formula & space group & theory & DOS within ~0.2 eV of E$_{F}$ [states/eV per atom] & spin polarisation in the vicinity of the Fermi level [%] & highest spin magnetic moment among all atomic sites [μB] \\
\hline
InVTe$_{4}$ & P-6m2, #187 & WC & 0.759 & 7.73 & 1.377 \\